DFT results

the reaction cyclo[C(C(C)(CH2))CCC(CH2)CHCH]* → cyclo[C(CH2)CCCCHCH]* + CH2CC* on Ru(10-15); r²SCAN+rVV10//rev-vdW-DF2 (remark: the same calculation in rev-vdW-DF2 missed its lab check); forward barrier E_a,fwd, referenced to the adsorbed reactant 1.57 eV
reaction Ir(acac)(CO)2* → Ir(CH3C(O)CC(CH3)O)(CO)2* + H* on Ir(111) precovered with 6.2 CH3 per nm², 1.61 nm² cell, acac: acetylacetonate; optB88-vdW//rev-vdW-DF2 (remark: the same calculation in rev-vdW-DF2 missed its lab check on clean surfaces' barriers; the barrier may be too high, as the path starts above the reactants' lowest state); forward barrier E_a,fwd, referenced to the adsorbed reactant 2.13 eV; E_a,app (from the gas-phase reactant) 0.44 eV; transition-state energy relative to that on the clean surface, both referenced to the gas phase 2.22 eV
the reaction CH2CH* → CH2C* + H* on Si/Ti-terminated C54-TiSi2(131) (axes a < b < c); r²SCAN+rVV10//rev-vdW-DF2 (remark: the same calculation in rev-vdW-DF2 missed its lab check); forward barrier E_a,fwd, referenced to the adsorbed reactant 0.83 eV
CHNH2* dissociation into NH2* and CH* on Mo(321); RPBE//rev-vdW-DF2; forward barrier E_a,fwd, referenced to the adsorbed reactant 0.61 eV
reaction iPr-dad* → 2 CH3CH(CH3)NCH* on Ni/Si-terminated NiSi(111), iPr-dad: 1,4-diisopropyl-1,4-diazabutadiene; optB88-vdW//rev-vdW-DF2 (remark: the same calculation in rev-vdW-DF2 missed its lab check; the surface itself rearranges; the barrier may be too low, as DFT didn't follow the whole path); forward barrier E_a,fwd, referenced to the adsorbed reactant 0.60 eV
conversion of adsorbed Mo(NH2)Cl5 to adsorbed Mo(HCl)(NH)Cl4 on Mo/N-terminated β-Mo2N(001); optB88-vdW//rev-vdW-DF2 (remark: the same calculation in rev-vdW-DF2 missed its lab check; only an estimate, as no saddle converged; further bonds break past the saddle); forward barrier E_a,fwd, referenced to the adsorbed reactant 1.27 eV
surface reaction Al(N(CH3)2)(C2H5)2(ads) → Al(C2H5)2(ads) + N(CH3)2(ads) on the Al termination of Al3Ti(110); r²SCAN+rVV10//rev-vdW-DF2 (remark: the same calculation in rev-vdW-DF2 missed its lab check); forward barrier E_a,fwd, referenced to the adsorbed reactant 1.12 eV; E_a,app (from the gas-phase reactant) -0.86 eV
MoCl* → Mo* + Cl* on Si-terminated tetragonal MoSi2(112); rev-vdW-DF2 (remark: this method missed its lab check); forward barrier E_a,fwd, referenced to the adsorbed reactant 1.07 eV
reaction (MeCp)* → cyclo[C(CH2)CHCHCHCH]* + H* on Al/Sc-terminated Al3Sc(111); rev-vdW-DF2 (remark: this method missed its lab check); forward barrier E_a,fwd, referenced to the adsorbed reactant 1.32 eV
loss of one F atom from adsorbed W(C2H5)F3 to the W(110) surface, leaving W(C2H5)F2* and F*; optB88-vdW//rev-vdW-DF2 (remark: the same calculation in rev-vdW-DF2 missed its lab check); forward barrier E_a,fwd, referenced to the adsorbed reactant 0.72 eV
reaction Ru(CH3C(CH2)C(CH2)CH2)(CO)3* → Ru(CO)3* + CH3C(CH2)C(CH2)CH2* on Ru/Si-terminated CsCl-type RuSi(110); optB88-vdW//rev-vdW-DF2 (remark: the same calculation in rev-vdW-DF2 missed its lab check); forward barrier E_a,fwd, referenced to the adsorbed reactant 0.66 eV
CCCCC* fragmentation step giving CCC* + C2* on an IrAl(110) slab with an Al/Ir mixed termination; RPBE//rev-vdW-DF2; forward barrier E_a,fwd, referenced to the adsorbed reactant 1.32 eV
CH3N(C)CHCN(C)CH3* dissociation into CH3N(C)CHC* and CH3NC* on Co(0001); RPBE//rev-vdW-DF2; forward barrier E_a,fwd, referenced to the adsorbed reactant 0.88 eV
surface reaction Al(CH3CH(CH2)CH3)Cl2(ads) → AlCl2(ads) + CH3CH(CH2)CH3(ads) on NiAl(110), Al/Ni-terminated; r²SCAN+rVV10//rev-vdW-DF2 (remark: the same calculation in rev-vdW-DF2 missed its lab check); forward barrier E_a,fwd, referenced to the adsorbed reactant 0.74 eV; E_a,app (from the gas-phase reactant) -1.18 eV
the reaction Ta(NH3)I5* → Ta(NH2)I5* + H* on N-terminated ε-TaN(10-11); RPBE//rev-vdW-DF2 (remark: further bonds break past the saddle); forward barrier E_a,fwd, referenced to the adsorbed reactant 0.35 eV
the reaction NH3* → NH2* + H* on Cu(111); r²SCAN+rVV10//rev-vdW-DF2 (remark: the same calculation in rev-vdW-DF2 missed its lab check); forward barrier E_a,fwd, referenced to the adsorbed reactant 1.64 eV; E_a,app (from the gas-phase reactant) 0.82 eV
dissociation of adsorbed SiH3SiH2SiH2 to adsorbed SiH3SiH2 and SiH2 on Sc/Si-terminated ScSi(010) (c < a < b setting); optB88-vdW//rev-vdW-DF2 (remark: the same calculation in rev-vdW-DF2 missed its lab check; the program warned about an electronic state); forward barrier E_a,fwd, referenced to the adsorbed reactant 0.67 eV
the reaction SiH2Br* → SiH2* + Br* on Si-terminated TiSi(210) (axes b < c < a); rev-vdW-DF2 (remark: this method missed its lab check); forward barrier E_a,fwd, referenced to the adsorbed reactant 0.05 eV
bond scission of adsorbed Al(CH3O)I that gives AlI* and CH3O* on the Al-terminated (110) surface of Al3Ta; RPBE//rev-vdW-DF2 (remark: the saddle has no imaginary mode on a rigid slab); forward barrier E_a,fwd, referenced to the adsorbed reactant 0.71 eV
the reaction CH3CH(CH3)NC(CH3)N* → CH3CH(CH2)NC(CH3)N* + H* on Al/Co-terminated CoAl(110); RPBE//rev-vdW-DF2; forward barrier E_a,fwd, referenced to the adsorbed reactant 0.87 eV
the reaction Al(C2H5)2* → Al(C2H5)* + C2H5* on Al-terminated RuAl(100); RPBE//rev-vdW-DF2; forward barrier E_a,fwd, referenced to the adsorbed reactant 0.63 eV
CHCC dissociation into CH and C2 on the Si-terminated (011) surface of IrSi (lattice axes b < a < c); r²SCAN+rVV10//rev-vdW-DF2 (remark: the same calculation in rev-vdW-DF2 missed its lab check); forward barrier E_a,fwd, referenced to the adsorbed reactant 1.57 eV
the reaction CO2* → CO* + O* on N/Ti-terminated TiN(100); r²SCAN+rVV10//rev-vdW-DF2 (remark: the same calculation in rev-vdW-DF2 missed its lab check); forward barrier E_a,fwd, referenced to the adsorbed reactant 0.62 eV; E_a,app (from the gas-phase reactant) -0.53 eV
reaction Cu(hfac)2* → Cu(hfac)* + hfac* on Al-terminated θ-CuAl2(001) precovered with 2.7 C2H5 per nm², 1.83 nm² cell, hfac: hexafluoroacetylacetonate; r²SCAN+rVV10//rev-vdW-DF2 (remark: the same calculation in rev-vdW-DF2 missed its lab check on clean surfaces' barriers; the surface itself rearranges; it may split as it lands; DFT didn't follow the whole path); forward barrier E_a,fwd, referenced to the adsorbed reactant 0.47 eV